First-principles data

Crystal  Space group  Method  Result
Ba2CmReO6  Fm-3m  r²SCAN  formation energy -2.80 eV/atom
intermetallic Ca3Au2Al7  R-3m  r²SCAN  hyperbolic window width 0.00 eV; mean ε2 over 800–2500 nm (interband only, no Drude term) 40
V5Cr  Cmmm  r²SCAN  spectral reflectance R(λ) at 450 nm 53 %; spectral reflectance R(λ) at 550 nm 54 %; spectral reflectance R(λ) at 633 nm 53 %; spectral reflectance R(λ) at 650 nm 53 %
Ba3S4Br2  C2/c  r²SCAN+rVV10  effective mass of electrons 1.10 m_0
La8CoMn7O24 (lanthanum cobalt manganese oxide)  Pm-3m  r²SCAN+U  Fermi-level density of states 0.077 per eV per atom
intermetallic ScCuAl4  Cmcm  r²SCAN  volume-normalised absorption cross-section of a small spherical particle in water over 400–700 nm 9.3 μm²/μm³; volume-normalised absorption cross-section of a small spherical particle in water over 700–1350 nm 3.7 μm²/μm³
Li2SrCdCl6 (lithium strontium cadmium chloride)  C2/c  r²SCAN+rVV10  cell volume per atom 24.9 Å^3/atom
intermetallic Pd3CuAl4  P4/mmm  r²SCAN  optical dielectric constant (real part, 633 nm) -5.0; dielectric loss factor ε″ at 633 nm wavelength 7.0
C8H17N3O4  P21  r²SCAN+rVV10  mean atoms-in-molecules (AIM) charge on C 0.63 e; mean atoms-in-molecules (AIM) charge on H 0.17 e; mean atoms-in-molecules (AIM) charge on O -1.23 e; mean atoms-in-molecules (AIM) charge on N -0.99 e
Ba12In3O4 (barium indium oxide)  Im-3  r²SCAN+rVV10  Ba-site V_zz -13.9 ×10²¹ V/m²; Ba-site field-gradient asymmetry parameter 0.66; magnitude of C_Q(Ba) 79.5 MHz; highest-frequency Ba NQR line 42.6 MHz; In-site V_zz 2.65 ×10²¹ V/m²; In-site field-gradient asymmetry parameter 0.60
Y2Ni4GeP3  P4mm  r²SCAN  second-order elastic constant C11 267 GPa; second-order elastic constant C12 71.9 GPa; second-order elastic constant C13 104 GPa; second-order elastic constant C33 242 GPa; second-order elastic constant C44 100 GPa; second-order elastic constant C66 61.3 GPa
C8H12Br2O  P-1  r²SCAN+rVV10 shifted to the HSE06 gap  refractive index for 589 nm light polarised at an angle of 13° to the a-axis 1.66; 589 nm refractive index along an indicatrix axis inclined at 42° to b 1.74; refractive index at 589 nm at 18° to the c axis 1.80
intermetallic BaSrMg2  P4/mmm  r²SCAN  magnitude of C_Q(Sr) 3.19 MHz; highest-frequency Sr NQR line 0.531 MHz; Mg-site V_zz 0.27 ×10²¹ V/m²; Mg-site field-gradient asymmetry parameter 0.95; magnitude of C_Q(Mg) 1.32 MHz; highest-frequency Mg NQR line 0.352 MHz
Sc8CO3N3  R-3m  r²SCAN  maximum ρλ over the transport axes 17.7 ×10⁻¹⁶ Ω m²
LaMnN2 (lanthanum manganese nitride)  Pmmn  r²SCAN  electron mass parallel to the a-axis 0.37 m_0; electron effective mass along b 0.46 m_0; effective mass of electrons along the crystallographic c axis 2.4 m_0
Rb2KBP2  C2/c  HSE06  calculated minimum direct band gap 2.49 eV; calculated band-gap energy (incl. SOC) 2.36 eV